Computed values

alpha-quartz SiO2 (P3221), Zr on Si's site next to interstitial O, charge 0 | r²SCAN (remark: such values missed their lab check) | initial-state shift in O 1s core-electron binding energy (ΔCEBE) from its perfect-crystal value, for a single atom 1.0 Å from the defect center: 1.26 eV | initial-state shift in O 1s core-electron binding energy (ΔCEBE) from its perfect-crystal value, for a single atom 1.6 Å from the defect center: 2.26 eV | initial-state shift in O 1s core-electron binding energy (ΔCEBE) from its perfect-crystal value, for a single atom 2.2 Å from the defect center: -0.50 eV | initial-state O 1s BE shift vs. pristine bulk (one atom at 2.6 Å from the defect center, lower-valued of 2 distinct environments there): -0.45 eV | initial-state O 1s core-level binding energy shift relative to the pristine crystal for an atom 2.6 Å from the defect center (higher value of 2 inequivalent site types at that distance): -0.37 eV | initial-state shift in Si 2p core-electron binding energy (ΔCEBE) from its perfect-crystal value, for a single atom 2.7 Å from the defect center: 0.40 eV
rutile (titanium dioxide), Hᵢ defect, in the q = +1 charge state | r²SCAN (remark: such values missed their lab check) | initial-state shift in O 1s core-electron binding energy (ΔCEBE) from its perfect-crystal value, for a single atom 4.0 Å from the defect center: 0.14 eV | initial-state O 1s core-level binding-energy shift relative to the perfect crystal, averaged over 2 atoms 4.2 Å from the defect center: 0.15 eV | initial-state O 1s core-level binding-energy shift relative to the perfect crystal, averaged over 2 atoms 5.0 Å from the defect center: -0.07 eV
monoclinic zirconia (P2₁/c, #14), Hᵢ defect, in the q = -1 charge state | r²SCAN (remark: such values missed their lab check) | initial-state ΔBE(O 1s) w.r.t. perfect crystal (one atom at r = 2.2 Å from defect center, 3rd highest value of 3 site types at this r): -0.45 eV | O 1s BE(defective) − BE(pristine), initial state only, single atom, 2nd highest value of 3 kinds of site at 2.2 Å from the defect centre: -0.32 eV | initial-state O 1s core-level binding-energy shift relative to the perfect crystal (single atom 2.2 Å from the defect center, highest value among 3 inequivalent sites at that distance): -0.21 eV | initial-state shift in O 1s core-electron binding energy (ΔCEBE) from its perfect-crystal value, for a single atom 2.3 Å from the defect center: -0.08 eV | initial-state O 1s core-level binding energy shift relative to the pristine crystal, averaged over 2 atoms at 2.6 Å from the defect center (lower value of 2 inequivalent site types at that distance): -0.15 eV | initial-state O 1s core-level binding energy shift relative to the pristine crystal for an atom 2.6 Å from the defect center (higher value of 2 inequivalent site types at that distance): -0.07 eV
monoclinic HfO2 (P21/c), Rh on Hf's site, charge -1 | r²SCAN (remark: such values missed their lab check) | initial-state shift in O 1s core-electron binding energy (ΔCEBE) from its perfect-crystal value, for a single atom 2.8 Å from the defect center: -0.92 eV | initial-state shift in O 1s core-electron binding energy (ΔCEBE) from its perfect-crystal value, for a single atom 3.4 Å from the defect center: -0.16 eV | initial-state shift in O 1s core-electron binding energy (ΔCEBE) from its perfect-crystal value, for a single atom 3.6 Å from the defect center: -0.17 eV | initial-state shift in O 1s core-electron binding energy (ΔCEBE) from its perfect-crystal value, for a single atom 5.3 Å from the defect center: -0.29 eV | initial-state shift in O 1s core-electron binding energy (ΔCEBE) from its perfect-crystal value, for a single atom 5.5 Å from the defect center: -0.28 eV